Simulation summary

the reaction MoCl3* → MoCl2* + Cl* on Si-terminated Mo3Si(110) precovered with 17.7 Si per nm², 1.35 nm² cell by RPBE//rev-vdW-DF2 (remark: the surface itself rearranges; an adsorbed state may be short-lived; the search may have missed a lower arrangement of the layer) => forward barrier Ea,fwd, referenced to the adsorbed reactant 0.05 eV, transition-state energy relative to the separately adsorbed products 0.76 eV
elementary step CH3CH2OH* → CH3CHOH* + H* on PF3-covered Ru(0001) with 2.9 preadsorbed PF3 per nm², 1.02 nm² surface supercell by r2SCAN+rVV10//rev-vdW-DF2 (remark: the same calculation in rev-vdW-DF2 missed its lab check on clean surfaces' barriers) => forward barrier Ea,fwd, referenced to the adsorbed reactant 0.74 eV, transition-state energy relative to the separately adsorbed products 0.85 eV, transition-state energy relative to that on the clean surface, both referenced to the gas phase -0.06 eV
reaction Cu(Me-amd)* → Cu(CH3NC(CH3)NCH2)* + H* on Al-terminated θ-CuAl2(001) precovered with 6.2 C2H5 per nm², 1.46 nm² cell, Me-amd: N,N'-dimethylacetamidinate by r2SCAN+rVV10//rev-vdW-DF2 (remark: the same calculation in rev-vdW-DF2 missed its lab check on clean surfaces' barriers; the surface itself rearranges; the layer rearranges into a higher form than its reference, and a lower one may exist; the layer has a lower arrangement that the search missed) => forward barrier Ea,fwd, referenced to the adsorbed reactant 1.60 eV
cleavage of a bond to H in SiHN(CH2CH(CH3)(O))(CH3)2* forming SiN(CH2CH(CH3)(O))(CH3)2* and H* on nickel (111) by rev-vdW-DF2 (remark: this method missed its lab check) => forward barrier Ea,fwd, referenced to the adsorbed reactant 0.30 eV
the reaction CHC(O)CO* → CHC(C)O* + O* on Ir(100) by optB88-vdW//rev-vdW-DF2 (remark: the same calculation in rev-vdW-DF2 missed its lab check) => forward barrier Ea,fwd, referenced to the adsorbed reactant 0.81 eV
reaction Co(Me-amd)2* → Co(Me-amd)* + Me-amd* on Co/Si-terminated CoSi(100) precovered with 14.1 Si per nm², 1.56 nm² cell, Me-amd: N,N'-dimethylacetamidinate by optB88-vdW//rev-vdW-DF2 (remark: the same calculation in rev-vdW-DF2 missed its lab check on clean surfaces' barriers; the surface itself rearranges; the barrier may be far too high, as the path may not begin at the reactant's lowest pose; the saddle is mainly another motion than the bond's breaking; DFT didn't follow the whole path) => forward barrier Ea,fwd, referenced to the adsorbed reactant 1.26 eV
formation of Mo(PF3)5* and PF3* from Mo(PF3)6* on molybdenum (110) precovered with NH at an areal density of 6.8 × 10¹⁴ cm⁻², 1.75 nm² surface supercell by optB88-vdW//rev-vdW-DF2 (remark: the same calculation in rev-vdW-DF2 missed its lab check on clean surfaces' barriers; only an estimate, as no saddle converged) => forward barrier Ea,fwd, referenced to the adsorbed reactant 0.95 eV, apparent activation energy relative to the gas-phase reactant 0.20 eV
dissociation of surface-bound SiCl3OC(CH3)(CHC(CH3)(O)) into surface-bound acetylacetonate (acac) and SiCl3 on Ni/Si-terminated NiSi(010) (axes b < a < c), acac: acetylacetonate by optB88-vdW//rev-vdW-DF2 (remark: the same calculation in rev-vdW-DF2 missed its lab check; a lower, chelated state may have been missed; the path may rise further; only an estimate, as no saddle converged) => forward barrier Ea,fwd, referenced to the adsorbed reactant 0.47 eV
I transfer from adsorbed MoO2I to the Mo/Si-terminated tetragonal MoSi2(110) surface to give MoO2* and I* by optB88-vdW//rev-vdW-DF2 (remark: the same calculation in rev-vdW-DF2 missed its lab check; the saddle has no imaginary mode on a rigid slab) => forward barrier Ea,fwd, referenced to the adsorbed reactant 0.48 eV
dissociation step *CHCHCCHC → *CHCCHC + *CH on the (100) facet of Rh by RPBE//rev-vdW-DF2 => forward barrier Ea,fwd, referenced to the adsorbed reactant 1.03 eV
reaction Co(acac)3* → Co(CH3C(O)CHC(CH2)O)(acac)2* + H* on Si-terminated CoSi2(111) precovered with 4.0 CH3 per nm², 1.49 nm² cell, acac: acetylacetonate by rev-vdW-DF2 (remark: this method missed its lab check on clean surfaces' barriers) => forward barrier Ea,fwd, referenced to the adsorbed reactant 1.28 eV, apparent activation energy relative to the gas-phase reactant 0.53 eV
the reaction Al(CH3)2ClF* → Al(CH3)2Cl* + F* on Al/Ru-terminated RuAl(110) by optB88-vdW//rev-vdW-DF2 (remark: the same calculation in rev-vdW-DF2 missed its lab check; an adsorbate has partly split; only an estimate, as no saddle converged) => forward barrier Ea,fwd, referenced to the adsorbed reactant 0.63 eV
reaction Cu(vtms)* → Cu* + vtms* on Al/Cu-terminated η2-CuAl(001) (axes b < c < a), vtms: vinyltrimethylsilane, SiC5H12 by r2SCAN+rVV10//rev-vdW-DF2 (remark: the same calculation in rev-vdW-DF2 missed its lab check; DFT didn't follow the whole path) => forward barrier Ea,fwd, referenced to the adsorbed reactant 0.52 eV
*NHN → *NH + *N over Pt(111) by rev-vdW-DF2 (remark: this method missed its lab check) => forward barrier Ea,fwd, referenced to the adsorbed reactant 1.82 eV
ZrF3–F bond-breaking step ZrF4* → ZrF3* + F* on Al-terminated D023-ZrAl3(110) by rev-vdW-DF2 (remark: this method missed its lab check) => forward barrier Ea,fwd, referenced to the adsorbed reactant 1.06 eV, apparent activation energy relative to the gas-phase reactant -1.12 eV
the reaction CHCN* → CH* + CN* on Hf/N-terminated HfN(100) by RPBE//rev-vdW-DF2 (remark: the barrier may be too low, as DFT didn't follow the whole path) => forward barrier Ea,fwd, referenced to the adsorbed reactant 2.59 eV